Simulation summary

CsKGeSe<sub>2</sub>S (space group C2/m, no. 12)
functional: r²SCAN+rVV10
mean Bader charge (Cs): 0.80 e
mean Bader charge (K): 0.83 e
mean Bader charge (Ge): 1.20 e
mean Bader charge (Se): -0.94 e
mean Bader charge (S): -0.94 e

Ca<sub>2</sub>Pt<sub>4</sub>CuP<sub>3</sub> (space group P-4m2, no. 115)
functional: r2SCAN
states at the Fermi level: 0.41 per eV per atom